{"compound": "CaNi2", "space_group": "P63/mmc", "system": "neutral Ni-on-Ca antisite, 36-atom cell", "method": "PBEsol", "density of states within about 0.4 eV of the Fermi energy [states/eV per atom]": 1.124, "spin polarization near the Fermi level [%]": -4.54, "highest spin magnetic moment among all atomic sites [Bohr magnetons]": 0.085}
{"compound": "ZnSnCdO3 (010) surface", "space_group": "P2_1/m", "system": "8.8 Å film", "method": "HSE06", "ionization potential [eV]": 5.65}
{"compound": "AlAgCu3Ti", "space_group": "Amm2", "method": "OFR2", "calculated electronic band gap [eV]": 0.00}
{"compound": "Pd4SrSi2 (001) surface", "space_group": "P4_2/mnm", "system": "7.5 Å film", "method": "r2SCAN+SOC", "density of states within about 0.2 eV of the Fermi energy [states/eV per atom]": 0.419}
{"compound": "GaCoRuV", "space_group": "F-43m", "method": "PBEsol", "remark": "without LO-TO splitting", "top zone-centre optical mode [1/cm]": 239}
{"compound": "Sc5P4O", "space_group": "I4", "system": "substitutional vanadium impurity at the Sc site (13-fold site), 1 in 15", "method": "PBEsol+SOC", "density of states within about 0.4 eV of the Fermi energy [states/eV per atom]": 0.273, "net spin magnetisation per cell [Bohr magnetons]": 2.255, "highest spin magnetic moment among all atomic sites [Bohr magnetons]": 1.827, "largest orbital moment magnitude on any atom [Bohr magnetons]": 0.023}
{"compound": "TiNiLa2O6", "space_group": "R-3", "method": "r2SCAN+rVV10", "remark": "not the ground state", "net magnetization [Bohr magnetons per atom]": 0.20}
{"compound": "InAl2NP2", "space_group": "Imm2", "system": "(100) surface, 3.8 Å film", "method": "HSE06", "calculated electronic band gap [eV]": 3.26}